First-principles data

## intermediate complex in the ligand exchange MoI4 + AlCl3 → MoClI3 + AlCl2I in the gas phase, total spin 1, having the pre-existing bonds as well as the new ones
ωB97X-D3(BJ) results
Mo-I distance (bond that the reaction breaks): 2.65 Å
Mo-I Mayer bond order (bond that the reaction breaks): 0.88
Al-Cl distance (bond that the reaction breaks): 2.18 Å
Al-Cl Mayer bond order (bond that the reaction breaks): 0.83
Mo-Cl distance (bond that the reaction forms): 2.58 Å
Mo-Cl Mayer bond order (bond that the reaction forms): 0.50